Computed values

RuAl(110) (clean surface), O atom (bonded to C; one of 3 alike) of intact adsorbed dicobalt hexacarbonyl tert-butylacetylene, adsorption density 1.00 nm⁻² by PBEsol ΔSCF on r2SCAN+rVV10 geometries (remark: not checked against measurements; at best metastable, as a reacted form is lower) => core-level O 1s binding-energy shift (relative to O bonded to C in gaseous CCTBA, after adding the adsorbate-free surface's work function) -1.83 eV
amorphous SiO2 with 4.1 OH per nm², etch step (*O)2SiF(OH) + HF(g) + HF(g) → (*O)SiF2(OH) + *OH + HF(g) (HF breaking the Si-O back bond, with a second HF as the proton's relay), at a site where one Si atom starts bonded to F at 1.59, O at 1.59, O at 1.61, O at 1.63 Å, 1.45 nm² cell by RPBE//r2SCAN+rVV10 (remark: not checked against measurements; a better way to the gas may need less; one patch of a glass that a learned potential made; one site of one small amorphous model; the reference surface relaxed to a lower form; the surface is metastable, as it has a lower form) => desorption energy of the gaseous product 0.35 eV
gas-phase reaction Cu(OtBu) → Cu(OH) + Me2C=CH2 by PBE0-D3(BJ) => magnitude of the transition state's imaginary frequency 1634 cm-1, C-H distance in the transition state (breaking bond) 1.569 Å, O-C distance in the transition state (breaking bond) 1.544 Å, O-H distance in the transition state (forming bond) 1.110 Å
Mo3Al (Pm-3n), randomly placed Al vacancies, 3.1 per 100 lattice sites, or 12% of the Al sites, atoms at rest, averaged over directions by LDA + Kubo-Greenwood on PBEsol geometries (remark: not checked against measurements; the extrapolation to zero broadening is over 20% unsure; may be somewhat high, as the method gives the perfect crystal a resistivity too) => residual resistivity 23.0 μΩ cm, residual resistivity per defect concentration 7.4 μΩ cm per % of sites
gas-phase dissociative ionization e⁻ + TeMeCl → TeMe⁺ + Cl + 2 e⁻ by B2GP-PLYP-D3(BJ)//ωB97X-D3(BJ) (remark: not checked against measurements) => thermochemical threshold energy at 0 K 10.85 eV
one-layer-thick 2D WS$_2$, recoil ejection of S from the surface, kick 25° from the outward normal at a random open azimuth to the S atom, which has 3 S-W bonds to the surface and is outermost, 1.39 nm² cell at 0 K, one trajectory after a recoil of 6.614 eV by r2SCAN molecular dynamics => rise of the S (at 10.34 fs) 0.56 Å, rise of the S (at 21.75 fs) 1.02 Å, rise of the S (at 43.32 fs) 1.54 Å, rise of the S (at 77.3 fs) 2.02 Å, rise of the S (at 124.01 fs) 2.54 Å, rise of the S (at 174.97 fs) 3.04 Å
reaction Pt(MeCp)(CH3)2* → Pt(CH3)2* + (MeCp)* on Si-terminated PtSi(011) (axes b < a < c) by optB88-vdW//rev-vdW-DF2 (remark: the same calculation in rev-vdW-DF2 missed its lab check; the barrier may be far too high, as the path may not begin at the reactant's lowest pose) => activation barrier from the adsorbed reactant 0.64 eV
rutile TiO2 (P42/mnm), vacancy of O next to a vacancy of Ti, charge -1, spin 1/2, about C1 symmetry, nucleus: O with 2 Ti at 1.75 to 1.86 Å, 2.77 Å from the atom with the most spin by r2SCAN on HSE06 geometries (remark: this charge is never the stable one; in a test radical the isotropic part was over 25% off the all-electron value) => isotropic ¹⁷O hyperfine coupling a -6.15 MHz, axial ¹⁷O hyperfine coupling b (A∥ = a + 2b) -4.52 MHz
N on O's site in amorphous In-Ga-Zn oxide (In:Ga:Zn = 1:1:2), mean over sites, Fermi level at the conduction band minimum, against ½N2 and ½O2 by HSE06 (relaxed in HSE06) (remark: a learned potential made the glass; not checked against measurements, and a related check on crystals missed) => formation energy (charge +1) 5.73 eV, formation energy (charge 0) 4.65 eV, formation energy (charge -1) 3.60 eV
gas-phase reaction between NbBr$_5$ and SiF$_2$ yielding the insertion product Nb(SiBrF$_2$)Br$_4$ by PBE0-D3(BJ)//ωB97X-D3(BJ) (remark: the same calculation in ωB97M-V missed its lab check on transition metals' reaction enthalpies) => reaction enthalpy at 298 K -146.2 kJ/mol
otherwise H-covered Si(110), reaction GeH3CH3(g) → GeH2CH3* + H* (dissociative adsorption) at two bonded surface atoms (bare Si and bare Si), 1.25 nm² cell by transition-state theory on RPBE//r2SCAN+rVV10 (remark: r2SCAN+rVV10 missed its lab check on barriers) => log10 of the rate of crossing the barrier in s⁻¹ (from the gas at 1 Torr, per free site, 400 °C) -2.3, log10 of the rate of crossing the barrier in s⁻¹ (from the gas at 1 Torr, per free site, 600 °C) -1.4, log10 of the rate of crossing the barrier in s⁻¹ (from the gas at 1 Torr, per free site, 800 °C) -0.7, log10 of the rate of crossing the barrier in s⁻¹ (from the gas at 1 Torr, per free site, 1000 °C) -0.3
the reaction Ti(N(CH3)2)2Cl2* → Ti(CH3NCH2)(N(CH3)2)Cl2* + H* on N/Ti-terminated TiN(100) by optB88-vdW//rev-vdW-DF2 (remark: this method puts whole depositions too far uphill) => reaction energy (each species adsorbed separately) 1.06 eV
Al(acac)(CH$_3$) adspecies on the (111) surface of Al/Sc-terminated Al$_3$Sc, acac: acetylacetonate by rev-vdW-DF2 (remark: some starts fell apart, so it may be short-lived) => Al-O bond length within the adsorbate 1.89 Å, longest C-O bond length within the adsorbate 1.59 Å
isolated system of one neutral nickel atom and one neutral copper atom, lowest electronic state found, head-on collision, vs. center-of-mass energy by scalar-relativistic r2SCAN (remark: not checked against measurements) => distance of closest approach (at 1 eV) 1.656 Å, distance of closest approach (at 3 eV) 1.563 Å, distance of closest approach (at 10 eV) 1.393 Å, distance of closest approach (at 30 eV) 1.195 Å, distance of closest approach (at 100 eV) 0.961 Å, distance of closest approach (at 300 eV) 0.746 Å
interstitial C near the interface of SiO2 on the polar faces of 4H-SiC, 0.5 Å into the 4H-SiC from interface 1, the Si face, (0001), of 4H-SiC against SiO2, bonded to 2 C + 1 Si at charge +2, bonded to 1 C + 3 Si at charge -2 by HSE06 hybrid DFT (remark: one site in one model; a lower state of another sort isn't counted; its depth differs with its charge; this method missed its lab check) => effective correlation energy U (charge -1) 0.85 eV
a 4-atom Pt cluster on monolayer h-BN, lowest form found, unreacted with the surface by rev-vdW-DF2 (remark: the same calculation in r2SCAN+rVV10 missed its lab check; a much lower form may have been missed; the program warned about an electronic state) => binding energy per atom against free atoms (positive if bound) 3.41 eV
beta-Si3N4 (P63/m), Rh on Si's site, charge +1, atom: Si with 4 N at 1.71 to 1.75 Å, 2.9 Å from the defect by r2SCAN ΔSCF (remark: such values missed their lab check; the frozen core may make Si's shifts 10 to 20% too large) => core-level Si 2p binding-energy shift (relative to the perfect crystal) 0.64 eV, initial-state part of the Si 2p shift (relative to the perfect crystal) 0.74 eV, final-state (screening) part of the Si 2p shift (relative to the perfect crystal) -0.10 eV
antiparallel bilayer of MoSi2N4 in AbBcBbA CbBaBbC stacking, bottom-up stacking notation, uppercase anions by rev-vdW-DF2 (remark: not checked against measurements; sensitive to the choice of valence shells) => energy relative to AbBcBbA BaAcAaB stacking 37.97 meV per unit cell, interlayer spacing between the facing atomic planes 3.119 Å
gas-phase reaction Al(CF3)3 → Al(CF3)2 + CF3 by PBE0-D3(BJ) => Al-C distance to the leaving ligand in the reactant 2.020 Å, total Wiberg-Mayer bond order to the leaving ligand 0.76, relaxed force constant of the bond that breaks 204 N/m, Bader charge on the leaving ligand in the reactant -0.76 e, electronic dissociation energy to unrelaxed fragments 318 kJ/mol
surface reaction WO$_2$Cl$_2$(ads) + Al(ads) → WO$_2$Cl(ads) + AlCl(ads) on W(110) by RPBE//rev-vdW-DF2 (remark: a pose with a barely broken bond is lower; the barrier may be too low, as DFT didn't follow the whole path) => activation barrier from the separately adsorbed reactants 0.12 eV
gas-phase dissociative electron attachment e⁻ + TaCl4(OPh) → TaCl4 + OPh⁻ by r2SCAN-D4//ωB97X-D3(BJ) (remark: not checked against measurements) => thermochemical threshold energy at 0 K 1.12 eV
pristine Ir(111), surface Ir atom (bonded to H and 9 Ir; level with the adsorbate-free surface's top heavy atom; one of 3 alike) beside the adsorbed product of the step Ru(EtCp)2 → C14H17Ru* + H* (Ru(EtCp)2 dissociates at a C-H bond of an ethyl's CH3), adsorption density 0.98 nm⁻² by r2SCAN ΔSCF on r2SCAN+rVV10 geometries (remark: its lab check passed, but had no case like this; the product may have lower forms) => core-level Ir 4f7/2 binding energy (from the Fermi level, calibrated to one measured line) 60.30 eV, core-level Ir 4f7/2 binding-energy shift (relative to the substrate's own line) -0.50 eV, initial-state part of the Ir 4f7/2 shift (relative to the substrate's own line) -0.51 eV, final-state (screening) part of the Ir 4f7/2 shift (relative to the substrate's own line) 0.01 eV
amorphous In-Ga oxide (In:Ga = 2:1), O atom (bonded to 2 In and 1 Ga; to 2 In and 2 Ga without the defect; 2.58 Å from the defect) at an O vacancy (charge +2; the missing O was bonded to 2 In and 2 Ga; nearest metals Ga at 2.2 Å, In at 2.6 Å, In at 2.7 Å, Ga at 2.7 Å and Ga at 3.4 Å) by LAK on r2SCAN geometries (remark: such values missed their lab check; a learned potential made the glass; the sign means little, as η is near 1) => quadrupole coupling C_Q of ¹⁷O 3.93 MHz
a-InGaZnO$_4$ at a low density of 4.75 g/cm³, Ga atom (bonded to 4 O at 1.82 to 1.88 Å), quenched structure 5, no defects by r2SCAN meta-GGA (remark: such values missed their lab check; a learned potential made the glass) => quadrupole coupling C_Q of ⁷¹Ga 15.0 MHz, field-gradient asymmetry η 0.87